Computed values

AlH2(CH3) adsorbed on Al/Ni-terminated NiAl(110); r2SCAN+rVV10//rev-vdW-DF2 (remark: the same calculation in rev-vdW-DF2 missed its lab check on binding energies); adsorption Gibbs free energy ΔG_ads(T, p) at T = 200 °C and p = 10 Pa, harmonic approximation: -1.23 eV; adsorption Gibbs free energy ΔG_ads(T, p) at T = 300 °C and p = 10 Pa, harmonic approximation: -0.97 eV; adsorption Gibbs free energy ΔG_ads(T, p) at T = 400 °C and p = 10 Pa, harmonic approximation: -0.71 eV
BHCl2/W(110); RPBE//rev-vdW-DF2 (remark: the same calculation in rev-vdW-DF2 missed its lab check on binding energies); adsorption Gibbs free energy ΔG_ads(T, p) at T = 200 °C and p = 10 Pa, harmonic approximation: -0.19 eV; adsorption Gibbs free energy ΔG_ads(T, p) at T = 300 °C and p = 10 Pa, harmonic approximation: 0.08 eV; adsorption Gibbs free energy ΔG_ads(T, p) at T = 400 °C and p = 10 Pa, harmonic approximation: 0.34 eV
Al(CH2CHCH2)(C2H5)2 on Al/Co-terminated CoAl(110); r2SCAN+rVV10//rev-vdW-DF2 (remark: the same calculation in rev-vdW-DF2 missed its lab check on binding energies; a bond is so stretched that an adsorbate may be little more than its pieces; the slab's lower magnetic state isn't used); adsorption Gibbs free energy ΔG_ads(T, p) at T = 200 °C and p = 10 Pa, harmonic approximation: -1.69 eV; adsorption Gibbs free energy ΔG_ads(T, p) at T = 300 °C and p = 10 Pa, harmonic approximation: -1.40 eV; adsorption Gibbs free energy ΔG_ads(T, p) at T = 400 °C and p = 10 Pa, harmonic approximation: -1.11 eV
SiH3N(CH3)2* on Si-terminated Mo5Si3(110); r2SCAN+rVV10//rev-vdW-DF2 (remark: the same calculation in rev-vdW-DF2 missed its lab check on binding energies; some starts fell apart, so it may be short-lived); adsorption Gibbs free energy ΔG_ads(T, p) at T = 200 °C and p = 10 Pa, harmonic approximation: -0.34 eV; adsorption Gibbs free energy ΔG_ads(T, p) at T = 300 °C and p = 10 Pa, harmonic approximation: -0.07 eV; adsorption Gibbs free energy ΔG_ads(T, p) at T = 400 °C and p = 10 Pa, harmonic approximation: 0.20 eV
AlHCl2 adsorbed on Al-terminated Al3Ta(110); RPBE//rev-vdW-DF2 (remark: the same calculation in rev-vdW-DF2 missed its lab check on binding energies); adsorption Gibbs free energy ΔG_ads(T, p) at T = 200 °C and p = 10 Pa, harmonic approximation: -0.18 eV; adsorption Gibbs free energy ΔG_ads(T, p) at T = 300 °C and p = 10 Pa, harmonic approximation: 0.08 eV; adsorption Gibbs free energy ΔG_ads(T, p) at T = 400 °C and p = 10 Pa, harmonic approximation: 0.33 eV
SiCl3OC(CH3)(CHC(CH3)(O)) adsorbed on Ru/Si-terminated CsCl-type RuSi(110); r2SCAN+rVV10//rev-vdW-DF2 (remark: the same calculation in rev-vdW-DF2 missed its lab check on binding energies; a lower, chelated state may have been missed); adsorption Gibbs free energy ΔG_ads(T, p) at T = 200 °C and p = 10 Pa, harmonic approximation: 0.31 eV; adsorption Gibbs free energy ΔG_ads(T, p) at T = 300 °C and p = 10 Pa, harmonic approximation: 0.63 eV; adsorption Gibbs free energy ΔG_ads(T, p) at T = 400 °C and p = 10 Pa, harmonic approximation: 0.95 eV
adsorbed SiH3CH3 on the silicon-terminated (210) surface of HfSi (indexed with b < c < a); RPBE//rev-vdW-DF2 (remark: the same calculation in rev-vdW-DF2 missed its lab check on binding energies); adsorption Gibbs free energy ΔG_ads(T, p) at T = 200 °C and p = 10 Pa, harmonic approximation: 0.74 eV; adsorption Gibbs free energy ΔG_ads(T, p) at T = 300 °C and p = 10 Pa, harmonic approximation: 0.99 eV; adsorption Gibbs free energy ΔG_ads(T, p) at T = 400 °C and p = 10 Pa, harmonic approximation: 1.24 eV
CH3Cl* on Si-terminated Mo3Si(110); optB88-vdW//rev-vdW-DF2 (remark: the same calculation in rev-vdW-DF2 missed its lab check on binding energies); adsorption Gibbs free energy ΔG_ads(T, p) at T = 200 °C and p = 10 Pa, harmonic approximation: 0.56 eV; adsorption Gibbs free energy ΔG_ads(T, p) at T = 300 °C and p = 10 Pa, harmonic approximation: 0.78 eV; adsorption Gibbs free energy ΔG_ads(T, p) at T = 400 °C and p = 10 Pa, harmonic approximation: 0.99 eV
BH3/Mo(110); optB88-vdW//rev-vdW-DF2 (remark: the same calculation in rev-vdW-DF2 missed its lab check on binding energies); adsorption Gibbs free energy ΔG_ads(T, p) at T = 200 °C and p = 10 Pa, harmonic approximation: -1.61 eV; adsorption Gibbs free energy ΔG_ads(T, p) at T = 300 °C and p = 10 Pa, harmonic approximation: -1.35 eV; adsorption Gibbs free energy ΔG_ads(T, p) at T = 400 °C and p = 10 Pa, harmonic approximation: -1.11 eV
SiCl3N(CH3)2 adsorbed on Si-terminated NiSi2(111); optB88-vdW//rev-vdW-DF2 (remark: the same calculation in rev-vdW-DF2 missed its lab check on binding energies); adsorption Gibbs free energy ΔG_ads(T, p) at T = 200 °C and p = 10 Pa, harmonic approximation: 0.60 eV; adsorption Gibbs free energy ΔG_ads(T, p) at T = 300 °C and p = 10 Pa, harmonic approximation: 0.87 eV; adsorption Gibbs free energy ΔG_ads(T, p) at T = 400 °C and p = 10 Pa, harmonic approximation: 1.13 eV
CH3CH(CH3)NCHCHNC(CH2)CH3 on Ni/Si-terminated NiSi(111); optB88-vdW//rev-vdW-DF2 (remark: the same calculation in rev-vdW-DF2 missed its lab check on binding energies); adsorption Gibbs free energy ΔG_ads(T, p) at T = 200 °C and p = 10 Pa, harmonic approximation: -2.57 eV; adsorption Gibbs free energy ΔG_ads(T, p) at T = 300 °C and p = 10 Pa, harmonic approximation: -2.22 eV; adsorption Gibbs free energy ΔG_ads(T, p) at T = 400 °C and p = 10 Pa, harmonic approximation: -1.87 eV
adsorbed NO on the Al-terminated γ-TiAl(110) surface; RPBE//rev-vdW-DF2 (remark: the same calculation in rev-vdW-DF2 missed its lab check on binding energies); adsorption Gibbs free energy ΔG_ads(T, p) at T = 200 °C and p = 10 Pa, harmonic approximation: -1.58 eV; adsorption Gibbs free energy ΔG_ads(T, p) at T = 300 °C and p = 10 Pa, harmonic approximation: -1.32 eV; adsorption Gibbs free energy ΔG_ads(T, p) at T = 400 °C and p = 10 Pa, harmonic approximation: -1.06 eV
Cu(111) with adsorbed cyclo-CH2CH2CH2CH2CHCH; r2SCAN+rVV10//rev-vdW-DF2 (remark: the same calculation in rev-vdW-DF2 missed its lab check on binding energies); adsorption Gibbs free energy ΔG_ads(T, p) at T = 200 °C and p = 10 Pa, harmonic approximation: 0.35 eV; adsorption Gibbs free energy ΔG_ads(T, p) at T = 300 °C and p = 10 Pa, harmonic approximation: 0.59 eV; adsorption Gibbs free energy ΔG_ads(T, p) at T = 400 °C and p = 10 Pa, harmonic approximation: 0.82 eV
Al(CH3CH(CH2)CH3)2I on Al/Sc-terminated Al3Sc(111); rev-vdW-DF2 (remark: this method missed its lab check on binding energies; an adsorbate has partly split; some starts fell apart, so it may be short-lived); adsorption Gibbs free energy ΔG_ads(T, p) at T = 200 °C and p = 10 Pa, harmonic approximation: -0.60 eV; adsorption Gibbs free energy ΔG_ads(T, p) at T = 300 °C and p = 10 Pa, harmonic approximation: -0.30 eV; adsorption Gibbs free energy ΔG_ads(T, p) at T = 400 °C and p = 10 Pa, harmonic approximation: 0.00 eV
SiHCl3 adsorbed on Si-terminated TiSi2(111) (Strukturbericht C54); optB88-vdW//rev-vdW-DF2 (remark: the same calculation in rev-vdW-DF2 missed its lab check on binding energies; an adsorbed state has a lower form, perhaps behind a barrier; a pose with a barely broken bond is lower; some starts fell apart, so it may be short-lived); adsorption Gibbs free energy ΔG_ads(T, p) at T = 200 °C and p = 10 Pa, harmonic approximation: 0.71 eV; adsorption Gibbs free energy ΔG_ads(T, p) at T = 300 °C and p = 10 Pa, harmonic approximation: 0.95 eV; adsorption Gibbs free energy ΔG_ads(T, p) at T = 400 °C and p = 10 Pa, harmonic approximation: 1.18 eV
CH3CH(CH3)NCH2* on Si-terminated CoSi2(111); optB88-vdW//rev-vdW-DF2 (remark: the same calculation in rev-vdW-DF2 missed its lab check on binding energies); adsorption Gibbs free energy ΔG_ads(T, p) at T = 200 °C and p = 10 Pa, harmonic approximation: -0.05 eV; adsorption Gibbs free energy ΔG_ads(T, p) at T = 300 °C and p = 10 Pa, harmonic approximation: 0.24 eV; adsorption Gibbs free energy ΔG_ads(T, p) at T = 400 °C and p = 10 Pa, harmonic approximation: 0.53 eV
Pt(111) with adsorbed cyclo-C(CH3)CH2CH2CH2CH; r2SCAN+rVV10//rev-vdW-DF2 (remark: the same calculation in rev-vdW-DF2 missed its lab check on binding energies); adsorption Gibbs free energy ΔG_ads(T, p) at T = 200 °C and p = 10 Pa, harmonic approximation: -0.55 eV; adsorption Gibbs free energy ΔG_ads(T, p) at T = 300 °C and p = 10 Pa, harmonic approximation: -0.26 eV; adsorption Gibbs free energy ΔG_ads(T, p) at T = 400 °C and p = 10 Pa, harmonic approximation: 0.03 eV
SiCl2 on Co/Si-terminated CoSi(100); optB88-vdW//rev-vdW-DF2 (remark: the same calculation in rev-vdW-DF2 missed its lab check on binding energies); adsorption Gibbs free energy ΔG_ads(T, p) at T = 200 °C and p = 10 Pa, harmonic approximation: -0.97 eV; adsorption Gibbs free energy ΔG_ads(T, p) at T = 300 °C and p = 10 Pa, harmonic approximation: -0.71 eV; adsorption Gibbs free energy ΔG_ads(T, p) at T = 400 °C and p = 10 Pa, harmonic approximation: -0.45 eV
atomic Br adsorbed on N-terminated ε-TaN(10-11); rev-vdW-DF2 (remark: this method missed its lab check on binding energies); adsorption Gibbs free energy ΔG_ads(T, p) at T = 200 °C and p = 10 Pa, harmonic approximation: -3.31 eV; adsorption Gibbs free energy ΔG_ads(T, p) at T = 300 °C and p = 10 Pa, harmonic approximation: -3.10 eV; adsorption Gibbs free energy ΔG_ads(T, p) at T = 400 °C and p = 10 Pa, harmonic approximation: -2.90 eV
SiBr3I* on Si-terminated TaSi2(10-12); optB88-vdW//rev-vdW-DF2 (remark: the same calculation in rev-vdW-DF2 missed its lab check on binding energies); adsorption Gibbs free energy ΔG_ads(T, p) at T = 200 °C and p = 10 Pa, harmonic approximation: 0.69 eV; adsorption Gibbs free energy ΔG_ads(T, p) at T = 300 °C and p = 10 Pa, harmonic approximation: 0.95 eV; adsorption Gibbs free energy ΔG_ads(T, p) at T = 400 °C and p = 10 Pa, harmonic approximation: 1.21 eV
Ru(EtCp)2 adsorbed on Ru(0001); r2SCAN+rVV10//rev-vdW-DF2 (remark: the same calculation in rev-vdW-DF2 missed its lab check on binding energies); adsorption Gibbs free energy ΔG_ads(T, p) at T = 200 °C and p = 10 Pa, harmonic approximation: -0.52 eV; adsorption Gibbs free energy ΔG_ads(T, p) at T = 300 °C and p = 10 Pa, harmonic approximation: -0.24 eV; adsorption Gibbs free energy ΔG_ads(T, p) at T = 400 °C and p = 10 Pa, harmonic approximation: 0.03 eV
SiCl2 on Si/Ti-terminated Ti5Si3(0001); optB88-vdW//rev-vdW-DF2 (remark: the same calculation in rev-vdW-DF2 missed its lab check on binding energies; the program warned about an electronic state; some starts fell apart, so it may be short-lived); adsorption Gibbs free energy ΔG_ads(T, p) at T = 200 °C and p = 10 Pa, harmonic approximation: -2.16 eV; adsorption Gibbs free energy ΔG_ads(T, p) at T = 300 °C and p = 10 Pa, harmonic approximation: -1.89 eV; adsorption Gibbs free energy ΔG_ads(T, p) at T = 400 °C and p = 10 Pa, harmonic approximation: -1.63 eV
SiH4/MoSi2(110) (tetragonal phase, Mo/Si-terminated); rev-vdW-DF2 (remark: this method missed its lab check on binding energies); adsorption Gibbs free energy ΔG_ads(T, p) at T = 200 °C and p = 10 Pa, harmonic approximation: -0.21 eV; adsorption Gibbs free energy ΔG_ads(T, p) at T = 300 °C and p = 10 Pa, harmonic approximation: 0.02 eV; adsorption Gibbs free energy ΔG_ads(T, p) at T = 400 °C and p = 10 Pa, harmonic approximation: 0.24 eV
CH3CCH/Rh(211); r2SCAN+rVV10//rev-vdW-DF2 (remark: the same calculation in rev-vdW-DF2 missed its lab check on binding energies; the slab's lower magnetic state isn't used); adsorption Gibbs free energy ΔG_ads(T, p) at T = 200 °C and p = 10 Pa, harmonic approximation: -2.15 eV; adsorption Gibbs free energy ΔG_ads(T, p) at T = 300 °C and p = 10 Pa, harmonic approximation: -1.88 eV; adsorption Gibbs free energy ΔG_ads(T, p) at T = 400 °C and p = 10 Pa, harmonic approximation: -1.61 eV